DFT results

Within r²SCAN, InF2 [C2/m, monoclinic] is found to have a dNN(In–F) of 2.08 Å.

Within r²SCAN, SrCaAgAu [Amm2, orthorhombic] is found to have a wavelength of the reflectance dip of 660 nm and a R_min at the reflectivity dip of 55 %.